First-principles data

Formula; Case; Theory; Remark; C_Q(¹¹⁵In) [MHz]; Electric-field-gradient (EFG) asymmetry η
amorphous In-Ga oxide (In:Ga = 3:1); "In atom (neighbours O at 2.11, 2.14, 2.15, 2.20, 2.24 and 2.30 Å; nearest metal Ga at 2.96 Å; 3.69 Å from the defect) at interstitial H (charge +1; as a hydroxyl; nearest metals In at 2.7 Å, In at 2.7 Å, In at 2.8 Å, In at 2.9 Å and In at 3.0 Å)"; LAK on r2SCAN geometries; "such values missed their lab check, which had only other elements; a learned potential made the glass; includes a lasting rearrangement of the glass"; 174; 0.22
a-In-Ga-O (cation ratio In:Ga = 1:1); "In atom (with a share of the trapped electrons; neighbours O at 2.15, 2.17, 2.18 and 2.23 Å; nearest metal In at 2.96 Å; 3.28 Å from the defect) at interstitial H (charge -1; as a hydroxyl; nearest metals Ga at 2.4 Å, In at 2.5 Å, In at 2.6 Å, Ga at 3.1 Å and In at 3.2 Å)"; r²SCAN; "such values missed their lab check, which had only other elements; a learned potential made the glass; metals trap two of the electrons, and in HSE06 such forms are almost never as stable as charge +1; includes a lasting rearrangement of the glass"; 184; 0.28